[r2SCAN meta-GGA] orthorhombic La2NiCu5 (space group Cmcm): average QTAIM charge of La = 1.42 e, average QTAIM charge of Ni = -0.85 e, average QTAIM charge of Cu = -0.40 e